crystal	case	method	remark	initial-state O 1s binding-energy shift (relative to its element's mean in the defect-free film) [eV]	initial-state O 1s binding-energy shift (relative to the same atom without the defect) [eV]
amorphous InGaZnO4	O atom (bonded to 2 Ga and 1 Zn; 3.10 Å from the defect) at interstitial H (charge -1; as a hydroxyl; nearest metals Ga at 2.4 Å, Zn at 2.7 Å, In at 2.7 Å, Ga at 2.9 Å and Ga at 3.0 Å)	r²SCAN	not checked against measurements; a learned potential made the glass; metals trap two of the electrons, and in HSE06 such forms are almost never as stable as charge +1; includes a lasting rearrangement of the glass; without the cell's charged background, about 0.2 eV higher per unit of positive charge; with the core hole its sign may differ	0.54	0.03